## 4H-SiC (space group P63mc), Co on Si's site, 4H polytype, charge -1, spin 2, on the hexagonal site of Si, about Cs symmetry, nucleus: C with 4 Si at 1.88 to 1.89 Å, 4.77 Å from the atom with the most spin, mean of 2 alike
r2SCAN on HSE06 geometries results
remark: the ground state is unsure; in a test radical the isotropic part was over 25% off the all-electron value
isotropic HFCC for ¹³C: 2.82 MHz
axial component b of the carbon-13 hyperfine tensor (A∥ = a + 2b): 0.54 MHz

## clean Cu(111) surface, reaction Hf(NMe2)4 → C8H23HfN4* + H* (by C-H scission; Hf(NMe2)4 = tetrakis(dimethylamido)hafnium) at a full inhibitor layer of pyridine (bound by pyridine → C5H4N* + ½ H2; 4.7 per nm²), less one molecule per cell,, 1.48 nm² supercell
optB88-vdW//r2SCAN+rVV10 results
remark: not checked against measurements; a product has no bond to the surface, and might desorb
reaction energy with the products still adsorbed, referenced to the separated reactants: 0.21 eV

## substitutional silver on an tantalum site in a-Ta₄N₅, averaged over sites
r2SCAN results
remark: not checked against measurements; a learned potential made the glass; some hops differ from the host atom's; sites were chosen for an easy hop of the host's atom
binding energy to a neighboring Ta vacancy (positive = attractive): -0.34 eV

## Ca₂Cu₂Ga (space group No. 71), r²SCAN geometry, a < b < c setting
HSE06 + Boltzmann transport with a constant mean free path results
remark: the same calculation in r2SCAN missed its lab check; the mean Hall coefficient's sign depends on the scattering that is assumed; so anisotropic that a polycrystal's value can lie far from the mean
295 K ordinary Hall coeff. (low field, B along a, − for electrons, + for holes): -5.88 ×10⁻¹⁰ m³/C
low-field Hall coefficient R_0 for H ∥ b at T = 295 K: 1.93 ×10⁻¹⁰ m³/C
ordinary weak-field Hall coefficient at 295 K with the field along the c axis (negative for electron-like carriers): 2.93 ×10⁻¹⁰ m³/C
ordinary R_H at 295 K (low-field limit, directional average, negative if electron-like): -0.341 ×10⁻¹⁰ m³/C

## surface reaction SiIN(CH₃)₂* → N(CH₃)₂* + SiI* on the Si termination of TiSi(210) indexed with b < c < a
harmonic transition-state theory on rev-vdW-DF2 results
remark: this method missed its lab check on barriers
decadic logarithm of the forward rate coefficient in s⁻¹ at 200 °C: 4.4
decadic logarithm of the forward rate coefficient in s⁻¹ at 300 °C: 6.0
decadic logarithm of the forward rate coefficient in s⁻¹ at 400 °C: 7.2
log₁₀(k_−1/s⁻¹), reverse step, per site with θ = 1 for each reacting adsorbate, T = 300 °C: 10.5

## cubic boron monoarsenide (space group No. 216), Sn dopant on a B site, 1×10²⁰ cm⁻³ of defects in the +1 charge state, neglecting phonon-carrier scattering
PBEsol (partly with r2SCAN force constants) + T-matrix and Boltzmann transport results
remark: the same calculation in r2SCAN missed its lab check on dopants that give free carriers; from a small supercell, whose images affect the defect strongly
phonon thermal conductivity at 300 K with the defect's mass mismatch but unchanged force constants: 149 W/mK
phonon thermal conductivity at 300 K with defect-induced force-constant changes but no mass difference: 196 W/mK

## amorphous HfF4, reaction Hf(acac)3* + F* + Hacac(g) → Hf(acac)4* + HF(g) at a top Hf atom (originally bonded to 6 F), 1.39 nm² cell
HSE06-D3(BJ)//r2SCAN+rVV10 results
remark: not checked against measurements; a state may be metastable; crowded by its periodic images; includes a rearrangement of the surface; one site of one small amorphous model
energy of reaction for ligand uptake: 0.66 eV

## bare TiN(100) versus amorphous SiO2 with 4.1 OH per nm², initial uptake of (cyclopentadienyl)tris(dimethylamido)hafnium with no inhibitor, precursor at 10 Pa
transition-state theory on r2SCAN+rVV10 (no better than guessing on published processes) results
remark: this method missed its lab check on sticking probabilities; first steps on ideal surfaces, not a film's selectivity; one patch of a glass that a learned potential made; the limits are for a further step that takes 1 s or no time; the slab has a lower form; this approach missed its lab check on selectivity; uptake on TiN(100) may be too high
lower limit of log10(uptake rate on TiN(100) / uptake rate on SiO₂) at 250 °C: -1.7
lower limit of log10(uptake rate on TiN(100) / uptake rate on SiO₂) at 350 °C: -5.2
upper limit of lg(R_TiN(100)/R_SiO₂) at T = 250 °C: 0.0
upper limit of lg(R_TiN(100)/R_SiO₂) at T = 350 °C: -1.4

## polar orthorhombic (Pca21) Hf0.5Zr0.5O2 with Al on 6.25% of the cation sites and compensating vacancies on 1.56% of the O sites, clamped to the polar phase's (001) plane at +2% biaxial strain, in its own lowest orientation, one quasi-random Hf15Zr15Al2O63 cell
r2SCAN+rVV10 results
V per cation: 33.95 Å3
σ_∥ (mean in-plane stress, tensile positive): 5.4 GPa

## LiNi₂Si (space group No. 225)
RPBE results
remark: not checked against measurements
A_FS (sum of spin-up and spin-down): 46.7 Å⁻²
average carrier speed at the Fermi level: 5.85 ×10⁵ m/s
N(E_F): 0.591 states/(eV atom)

## MoO₂I adsorbed on the (110) facet of Mo₃Si with Si as the terminating layer
rev-vdW-DF2 results
intramolecular Mo–I bond length of the adsorbed species: 2.93 Å
length of the longest Mo-O bond within the adsorbed species: 2.03 Å

## bond scission of adsorbed SiI₂OH that gives SiI₂* and OH* on Si-terminated MoSi₂(112) with the tetragonal crystal structure
harmonic transition-state theory on r2SCAN+rVV10//rev-vdW-DF2 results
remark: the same calculation in rev-vdW-DF2 missed its lab check on barriers; a pose with a barely broken bond is lower; the saddle is mainly another motion than the bond's breaking
log₁₀(k_−1/s⁻¹), reverse step, per site with θ = 1 for each reacting adsorbate, T = 300 °C: 8.9